Compound & Symmetry & System & Functional & Remark & Surface energy σ [J/m²] \\
\hline
ordered Mg$_{0.8}$Zn$_{0.2}$S & R3m, rhombohedral & (11$\bar{2}$3) surface & r²SCAN & may be polar & 0.8 \\
CuAl2-type dimanganese boride & - & (110) surface & r²SCAN & - & 2.7 \\
Co2NiGe2 & Pmma & (112) surface & r²SCAN & - & 1.9 \\
SnNa$_{4}$Ge$_{2}$S$_{6}$ & C2, monoclinic & (11$\bar{1}$) surface & r²SCAN & - & 0.4 \\
SnMnCa$_{2}$O$_{6}$ & P2$_{1}$/c, monoclinic & (012) surface & r²SCAN+U & - & 1.6 \\
Cs$_{2}$TeS$_{2}$ & Cmc2$_{1}$, orthorhombic & (221) surface & r²SCAN+rVV10 & - & 0.3 \\
γ-barium pentafluoroaluminate & - & (10$\bar{1}$) surface & r²SCAN+rVV10 & - & 0.7 \\
Bi$_{2}$BaO$_{4}$ & C2/m, monoclinic & (401) surface & r²SCAN & - & 0.1 \\
GaHfCu$_{2}$ & P6$_{3}$/mmc, hexagonal & (21$\bar{3}$0) surface & r²SCAN & - & 2.0 \\
aluminum telluride & Cc, monoclinic & (111) surface & r²SCAN+rVV10 & may be polar & 0.5 \\
NdFe2Ge2 & I4/mmm & (105) surface & r²SCAN & - & 1.4 \\
SnCdTl$_{2}$Te$_{4}$ & I$\bar{4}$2m, tetragonal & (100) surface & r²SCAN & - & 0.2 \\
Nb3Mo3AlSn & Pmm2 & (111) surface & r²SCAN+rVV10 & - & 2.8 \\
ZnZr$_{3}$N & Cmcm, orthorhombic & (130) surface & r²SCAN+rVV10 & - & 2.0 \\
wolframite-type GaTaO4 & P2/c & (010) surface & r²SCAN & - & 0.9 \\
Cu2ZnSiTe2Se2 & C2 & (110) surface & r²SCAN & - & 0.3 \\